Q: What does HSE06 on r2SCAN geometries give for an O atom (bonded to 3 In; 3.52 Å from the defect) at an O vacancy (charge 0; the missing O was bonded to 3 In; nearest metals In at 1.5 Å, In at 1.9 Å, In at 2.9 Å, In at 3.5 Å and In at 3.7 Å) in amorphous InGaZnO_x (In/Ga/Zn molar ratio 4/1/1) (remark: such values missed their lab check; a learned potential made the glass; the structure isn't a minimum in HSE06)?
A: The quadrupole coupling C_Q of ¹⁷O is 5.85 MHz.

Task: estimate the PBEsol on rescaled r2SCAN geometries result for vacancy-trapped carbon in cubic Cu (Fm-3m) (remark: not checked against measurements).
Answer: log10 of the vacancies per host atom needed to trap half of the C (100 °C) -3.6, log10 of the vacancies per host atom needed to trap half of the C (400 °C) -2.5 and log10 of the vacancies per host atom needed to trap half of the C (800 °C) -2.0

Task: estimate the r²SCAN result for a Ga atom (bonded to 5 O; 3.32 Å from the defect) at interstitial H (charge -1; as a hydroxyl; nearest metals Zn at 2.6 Å, Ga at 2.6 Å, Ga at 2.7 Å, In at 3.3 Å and In at 3.3 Å) in amorphous InGaZnO_x (In/Ga/Zn molar ratio 1/3/2) (remark: such values missed their lab check; a learned potential made the glass; metals trap two of the electrons, and in HSE06 such forms are almost never as stable as charge +1).
Answer: quadrupole coupling C_Q of ⁷¹Ga 23.2 MHz and field-gradient asymmetry η 0.82

Q: What does PBE0-D3(BJ)//ωB97X-D3(BJ) give for SiHCl2⁺ formation from gas-phase SiHCl2Br (e⁻ + SiHCl2Br → SiHCl2⁺ + Br + 2e⁻) (remark: not checked against measurements)?
A: The thermochemical threshold energy at 0 K is 11.79 eV.

Task: estimate the r²SCAN result for an O atom (bonded to 1 In, 1 Ga and 1 Zn; 3.37 Å from the defect) at an O vacancy (charge +2; the missing O was bonded to 2 Ga and 1 Zn; nearest metals Zn at 1.7 Å, Ga at 2.6 Å, Ga at 2.8 Å, Ga at 3.6 Å and Ga at 3.7 Å) in amorphous InGaZnO4 of low density (5.24 g/cm³) (remark: not checked against measurements; a learned potential made the glass; includes a lasting rearrangement of the glass; without the cell's charged background, about 0.2 eV higher per unit of positive charge; with the core hole its sign may differ).
Answer: initial-state O 1s binding-energy shift (relative to its element's mean in the defect-free film) 0.28 eV and initial-state O 1s binding-energy shift (relative to the same atom without the defect) 0.29 eV

Q: What does binary-encounter-Bethe (BEB) theory on Hartree-Fock orbitals with an ωB97M-V threshold give for gaseous AlCl3(C2H4) (name: trichloro(ethylene)aluminium) (remark: not checked against measurements)?
A: The total electron-impact ionization cross section at 12 eV is 0.0860 Å², the total electron-impact ionization cross section at 15 eV is 1.75 Å², the total electron-impact ionization cross section at 20 eV is 5.68 Å², the total electron-impact ionization cross section at 30 eV is 11.1 Å², the total electron-impact ionization cross section at 50 eV is 15.5 Å² and the total electron-impact ionization cross section at 70 eV is 16.3 Å².

Task: estimate the PBEsol + dilute-defect thermodynamics result for antisite aluminum on the rhodium sublattice in cubic AlRh (Pm-3m) (remark: not checked against measurements).
Answer: effective (Arrhenius) formation energy at 300 °C (stoichiometric crystal) 3.09 eV, effective (Arrhenius) formation energy at 300 °C (0.2 at.% excess Al) 1.23 eV and effective (Arrhenius) formation energy at 300 °C (0.2 at.% excess Rh) 5.01 eV

Task: estimate the rev-vdW-DF2 result for SiFI2 adsorbed on Si-terminated MnP-type RhSi(011) (axes b < a < c) (remark: some starts fell apart, so it may be short-lived).
Answer: shortest bond from adsorbate Si to surface Rh 2.27 Å, shortest bond from adsorbate I to surface Si 2.75 Å, F-Si bond length within the adsorbate 1.62 Å and longest Si-I bond length within the adsorbate 2.79 Å

Q: What does transition-state theory on ωB97M-V//r2SCAN+rVV10 give for the reaction [C4H9O3P]H* + MoO2Cl2 → [C4H9O3P]MoO2Cl* + HCl at a full inhibitor layer of butylphosphonic acid (bound by BuPO3H2 + OH* → PC4H10O3* + H2O; 0.7 per nm²) on methylated amorphous SiO2 (a model of SiOCH), with 2.8 Si-CH3 and 1.4 OH per nm² (1.45 nm² cell, gas at 10 Pa) (remark: not checked against measurements; from a constrained structure, not a true saddle; one patch of a glass that a learned potential made; the constraint may raise the top; the slab may have a lower form; with estimated vibrations)?
A: The log10 of the net rate per site in s⁻¹, ignoring competing reactions (250 °C) is 1.4, the log10 of the net rate per site in s⁻¹, ignoring competing reactions (400 °C) is 1.0 and the log10 of the net rate per site in s⁻¹, ignoring competing reactions (550 °C) is 0.9.

Task: estimate the ωB97M-V//PBE0-D3(BJ) result for the gas-phase reaction AlF3(PH3) → AlF3 + PH3 (remark: this method missed its lab check).
Answer: bond dissociation enthalpy at 298 K 79.0 kJ/mol, Gibbs energy of reaction at 298 K and 1 bar 40 kJ/mol, Gibbs energy of reaction at 500 K and 1 bar 12 kJ/mol and Gibbs energy of reaction at 700 K and 1 bar -15 kJ/mol

Task: estimate the r2SCAN+rVV10 on rev-vdW-DF2 geometries result for an ordered monolayer of the alcohol C12H26O (R-OH → RO* + H*, R = dodecyl, H* on a surface anion) on clean (-111) surface of monoclinic HfO2 (remark: this kind of calculation missed its lab check; at one density or more, protons moved, so the layer isn't quite the equation's product).
Answer: packing density with the lowest energy per molecule (out of 2.29 and 4.58) 2.29 molecules/nm²

Task: estimate the harmonic transition-state theory on rev-vdW-DF2 result for acac* + H2O* → Hacac* + OH* on Mo(111) (Hacac: acetylacetone (enol), acac: acetylacetonate) (remark: this method missed its lab check on barriers).
Answer: log10 of the forward rate constant in s⁻¹ (200 °C, per site at unit coverages) 11.2, log10 of the forward rate constant in s⁻¹ (300 °C, per site at unit coverages) 11.3, log10 of the forward rate constant in s⁻¹ (400 °C, per site at unit coverages) 11.4 and log10 of the backward rate constant in s⁻¹ (300 °C, per site at unit coverages) 12.5